DFT results

With DFT-HSE06, we obtain for Tl3ZnAsSe4 (space group P1, triclinic) (-1% (001) biaxial strain) a V/N of 29.0 Å³/atom.

Calculations on CaNbVO6 (space group P1) with DFT-HSE06 yield a photon energy at which the absorption coefficient reaches 10 μm⁻¹ of 4.174 eV, a reflectivity R(λ = 589 nm) of 13.75 %, a refractive index at 589 nm of 2.179, a k (589 nm) of 0.000, a refractive index at 193 nm of 2.622 and a k (193 nm) of 0.792.

Calculations on CSe2 (space group Pnma) with HSE06+D3 yield a calculated direct band gap of 3.425 eV and a hole conductivity effective mass (directional harmonic mean) of 1.569 m_e.

Calculations on Mn2IrAl2B2 (manganese iridium aluminum boride) (space group Cmmm, orthorhombic) with DFT-PBEsol yield a formation enthalpy of -0.61 eV per atom.

With DFT-r2SCAN, we obtain for ordered Al0.5Ga0.5N (space group P3m1, trigonal) (under uniaxial strain of +2.4% in the [11-20] direction) an electron effective mass of 0.25 m_e.

Calculations on Li2GeO3 (space group Cc, monoclinic) with DFT-r2SCAN yield a density of 3.547 g cm⁻³, an average nearest-neighbor distance of 1.801 Å, an a-axis length of 5.366 Å, a lattice parameter b of 9.422 Å, a cell parameter along the c axis of 5.222 Å and an interaxial angle β in the conventional cell of 107.4 °. Experimentally, Li2GeO3 (orthorhombic, Cmc21) has a density of 3.53 g/cm³.

Calculations on Ca4SbS2Cl (space group I4/mmm, tetragonal) with DFT-PBEsol yield an elastic-constant Debye temperature TD of 351.6 K.

Calculations on NbGe2 (niobium germanide) (space group I4/mmm, tetragonal) (-1.5% (001) biaxial strain) with DFT-HSE06 yield a V/N of 15.7 Å³/atom.

Calculations on SnHg3S4 (tin mercury sulfide) (space group P-43m, cubic) (+2% (001) biaxial strain) with DFT-HSE06 yield an electron effective mass of 0.31 m_e.

With PBEsol+SOC, we obtain for Fe3RhSi4 (iron rhodium silicide) (space group R3, rhombohedral) an electronic density of states near the Fermi level (within about 0.2 eV) of 0.764 states/eV per atom, a largest on-site spin moment of 0.474 Bohr magnetons and a maximum absolute local orbital moment of 0.011 Bohr magnetons.

With PBE+U, we obtain for Rb4Mn2O5 (rubidium manganese oxide) (space group C2/c, monoclinic) an a-axis length of 7.290 Å, a lattice parameter b of 17.78 Å, a cell parameter along the c axis of 7.389 Å and an interaxial angle β in the conventional cell of 103.5 °.

Calculations on Cu7Si2 (copper silicide) (space group P-3m1, trigonal) with DFT-PBEsol yield an electronic density of states near the Fermi level (within about 0.2 eV) of 0.240 states/eV per atom.

Calculations on intermetallic MnCoZn2 (space group I4/mmm, tetragonal) with DFT-PBEsol yield a net magnetic moment μ of 1.10 μB/atom.

With DFT-PBEsol, we obtain for CaMgGe (calcium magnesium germanide) (space group P-62m, hexagonal) (remark: without LO-TO splitting) a highest optical phonon frequency at Γ of 286 cm^-1.

Calculations on Pb7S6Se (space group R-3) with DFT-PBEsol yield a formation enthalpy of -0.55 eV per atom.

Calculations on intermetallic Mg2Ir3Ga (space group R-3m, rhombohedral) (with the lattice vectors of Mg2Co3Ga) with DFT (LDA) yield an electronic density of states near the Fermi level (within about 0.2 eV) of 1.043 states/eV per atom.

Calculations on C4Br4S3 (space group P-1, triclinic) with r²SCAN+D3(BJ) yield a V/N of 22.9 Å³/atom.

With DFT-PBEsol, we obtain for GaInAl2N4 (space group C2/m) (-1.5% uniaxial strain along [001]) a ΔE vs. the undeformed cell of 2.642 meV/atom and a longitudinal stress in uniaxial tension (+) or compression (−) of -5.816 GPa.

Calculations on intermetallic Ta2Mo5 (space group C2/m, monoclinic) (with the lattice vectors of V2Mo5) with MACE-MPA-0 (machine-learned potential) yield a Hill shear modulus of 134.7 GPa, an isotropic Young's modulus in the Voigt–Reuss–Hill (VRH) scheme of 369.1 GPa, a Hill-averaged Poisson ratio of 0.370, a longitudinal wave speed cL in a polycrystal of 7.030 km s⁻¹, a vt (polycrystal) of 3.193 km s⁻¹ and an elastic-constant Debye temperature TD of 433.5 K.

Calculations on ZnIrCl6 (zinc iridium chloride) (space group R-3, rhombohedral) with DFT-PBEsol yield an electronic density of states near the Fermi level (within about 0.2 eV) of 0.639 states/eV per atom.

Calculations on MgSb2O6 (space group P-31m, trigonal) with DFT-HSE06 yield an electron effective mass of 0.33 m_e.

With optPBE-vdW, we obtain for intermetallic Ta6VFe (space group Pmmm, orthorhombic) a net magnetic moment μ of 0.02 μB/atom.

Calculations on Rb2BaZn2S4 (space group P-1) (P-1 order with 25% unlike pairs) with DFT-r2SCAN yield a calculated energy gap of 2.24 eV.

With PET-OMat-S (machine-learned potential), we obtain for Sr3RuFe2O9 (space group P-3m1) (-1% biaxial strain in the (11-20) plane) a ΔE vs. the undeformed cell of 1.943 meV/atom and an average in-plane stress (tensile positive) of -2.566 GPa.

With sX-LDA, we obtain for Sn2Te3 (space group P1) (+1% biaxial strain in the (001) plane) a calculated direct band gap of 0.806 eV.

Calculations on Cd3HgS2Se2 (space group R3m) with PET-OMat-S (machine-learned potential) yield a lowest zone-centre optic mode frequency (negative when imaginary) of 23.69 cm^-1.

Calculations on intermetallic ScTaCo (space group P4/nbm, tetragonal) (with the lattice vectors of TaNbCo) with DFT-HSE06 yield a calculated energy gap of 0.00 eV.

Calculations on InGaPSb (space group R3m) (-1.5% uniaxial strain along [11-20]) with DFT-PBEsol yield a ΔE vs. the undeformed cell of 1.445 meV/atom and a longitudinal stress in uniaxial tension (+) or compression (−) of -0.974 GPa.

Calculations on ordered LiTaSe0.5S1.5 (space group P3m1, trigonal) with DFT-HSE06 yield a calculated direct band gap of 1.832 eV and a hole conductivity effective mass (directional harmonic mean) of 0.543 m_e.

Calculations on Mn2N (space group P-31m) (spins 120° order) with DFT-r2SCAN yield an electronic density of states near the Fermi level (within about 0.2 eV) of 0.476 states/eV per atom and a largest on-site spin moment of 3.036 Bohr magnetons. As measured, Mn2N (orthorhombic, Pbcn) has an ordered moment of 1.6 μB (for Mn, 120 K).

Calculations on intermetallic Zr3NiGa2Al3 (space group P-62m, hexagonal) with SevenNet-l3i5 (machine-learned potential) yield an elastic stiffness c44 of 48.28 GPa, a Hill-averaged Poisson ratio of 0.356, a longitudinal wave speed cL in a polycrystal of 5.338 km s⁻¹, a vt (polycrystal) of 2.521 km s⁻¹ and an elastic-constant Debye temperature TD of 327.1 K.

With DFT-PBEsol, we obtain for ZnAl2B6 (zinc aluminum boride) (space group P6/mmm, hexagonal) (P6/mmm ordering, 42% unlike pairs) an electronic density of states near the Fermi level (within about 0.4 eV) of 0.115 states/eV per atom and an energy relative to the P6/mmm ordering with 50% unlike pairs of -1.673 meV/atom.